Computed values

crystal; case; theory; remark; copper 2p3/2 electron binding energy below the Fermi level after calibration against a single experimental peak [eV]; Cu 2p3/2 BE shift from the substrate signal [eV]
clean (111) surface of copper; "surface Cu atom (bonded to 9 Cu, and to N of the adsorbate; 0.1 Å above the adsorbate-free surface's top heavy atom) beside intact adsorbed aniline, surface coverage 1.14 nm⁻²"; RPBE ΔSCF on r2SCAN+rVV10 geometries; its lab check passed, but had no case like this; 932.55; -0.26